formula	space group	system	functional	remark	result
F2 Sr2 Te2 Zn1	#115	-	r²SCAN	-	cell volume per atom 24.0 Å^3/atom
Cr1 P4 V1	#8	-	r²SCAN	-	average Bader volume per V atom 8.6 Å3; average Bader volume per Cr atom 8.9 Å3; average Bader volume per P atom 15.3 Å3
magnesium carbodiimide (MgCN2)	#122	-	r²SCAN	-	dE_g/dP 79.6 meV/GPa; calculated V(dE_g/dV) -3.15 eV; calculated change in the smallest direct energy gap per unit volumetric strain -2.83 eV; hydrostatic bulk modulus 39.6 GPa
Ba2AuSi3	Fmmm	-	r²SCAN	-	plasma frequency 1.19 eV; r.m.s. Fermi speed 3.10 ×10⁵ m/s; product of resistivity and mean free path 114 ×10⁻¹⁶ Ω m²; min. plasma freq. 0.95 eV; highest plasma frequency ωp in any direction 1.44 eV; ρλ product along the best axis 86.9 ×10⁻¹⁶ Ω m²
Cd1 In2 Po4	#82	-	r²SCAN+rVV10	-	Cd 4d orbital occupancy per atom 10; occupied Cd 4d band center relative to the valence band maximum -8.59 eV; In 5s orbital occupancy per atom 1.2; occupied In 5s band center relative to the valence band maximum -5.47 eV; In 5p orbital occupancy per atom 1.7; occupied In 5p band center relative to the valence band maximum -3.88 eV
Al2 Ba1	#12	-	r²SCAN	-	average Bader volume per Ba atom 30.6 Å3; average Bader volume per Al atom 28.4 Å3
YSc2RhAl3Si2	Amm2	-	r²SCAN	metallic, and in good metals electrons carry most of the heat	ratio of bulk modulus to shear modulus 1.34; speed of sound (longitudinal) 7.18 km/s; transverse acoustic velocity 4.39 km/s; mean sound velocity vm 4.85 km/s; Debye temp. 553 K; minimum lattice thermal conductivity 1.3 W/m-K
Ca2 La1 Sr8	#12	-	r²SCAN	-	E_form 0.05 eV/atom
Mg1 Pt2 Sr1 Zr1	#119	-	r²SCAN	-	electronic density of states at the Fermi level N(EF) 0.75 per eV per atom
Ge1 Li1 Nb1 Os1	#216	-	r²SCAN	-	Ge 4p orbital occupancy per atom 3.1; occupied Ge 4p band center relative to the valence band maximum -3.79 eV
Ba3AuSn3	C2/m	119Sn Mössbauer spectrum	r²SCAN	-	site-averaged isomer shift δIS (CaSnO3 or SnO2 reference) 2.03 mm/s
Ru5 Ta4 Zn1	#123	-	r²SCAN	-	imaginary part of the dielectric constant due to interband transitions at 0.5 eV 52; imaginary part of the dielectric constant due to interband transitions at 0.75 eV 44; imaginary part of the dielectric constant due to interband transitions at 1 eV 28; imaginary part of the dielectric constant due to interband transitions at 1.25 eV 24; imaginary part of the dielectric constant due to interband transitions at 1.5 eV 19; imaginary part of the dielectric constant due to interband transitions at 2 eV 23
Co1 H1 Si1 Zr1	#129	-	r²SCAN	-	E_form -0.71 eV/atom
Cl8 Fe3 Na2	#148	-	r²SCAN+U	-	Fe 3d orbital occupancy per atom 6.2; occupied Fe 3d band center relative to the valence band maximum -3.38 eV; Cl 3p orbital occupancy per atom 5.7; occupied Cl 3p band center relative to the valence band maximum -2.52 eV
Nb1 Si10 W4	#139	-	r²SCAN	-	orbital-resolved DOS at EF for Nb 4d (eV⁻¹ per Nb atom) 0.65; orbital-resolved DOS at EF for W 5d (eV⁻¹ per W atom) 0.27; orbital-resolved DOS at EF for Si 3p (eV⁻¹ per Si atom) 0.045
LiH3F4	R-3c	-	r²SCAN	-	distance between the nearest hydrogen and fluorine atoms 1.01 Å; distance between the nearest lithium and fluorine atoms 2.07 Å
Tl2Sc2ZrSe6	C2/m	-	r²SCAN+rVV10	-	effective mass of electrons along the crystallographic b axis 0.54 m₀; electron mass parallel to the a-axis 0.75 m₀; effective electron mass along c* 4.3 m₀
Co3Ni	P21/m	-	r²SCAN	-	electronic density of states at the Fermi level N(EF) 0.62 per eV per atom
Cr1 Np3 Rb4 S8	#166	-	r²SCAN+rVV10	-	distance between the nearest chromium and sulfur atoms 2.62 Å; distance between the nearest neptunium and sulfur atoms 2.79 Å; distance between the nearest rubidium and sulfur atoms 3.25 Å
Li2Zr2Ir2SnGe	P-4m2	-	r²SCAN + spin-orbit coupling	-	r2SCAN band gap with spin-orbit coupling 1.73 eV
Al9 Hf2 Sc1	#123	-	r²SCAN	-	calculated energy band gap 0.00 eV
Cd2 P4 Si1 Sn1	#82	-	r²SCAN	-	dE_g/dP 87.0 meV/GPa; calculated V(dE_g/dV) -6.35 eV; calculated change in the smallest direct energy gap per unit volumetric strain -6.35 eV; hydrostatic bulk modulus 73.0 GPa
Ca2BN2	I4/mmm	-	r²SCAN	-	local magnetic moment on Ca 0.05 Bohr magnetons; local magnetic moment on N 0.04 Bohr magnetons
Ba2 Br8 Cs1 Y1	#10	-	r²SCAN+rVV10 shifted to the HSE06 gap	-	refractive index extrapolated to infinite wavelength 1.79; optical permittivity ε_opt 3.20; refractive index n (λ = 589 nm) 1.82; static electronic birefringence 0.032; birefringence value (Δn) at λ = 589 nm 0.033; Abbe value 32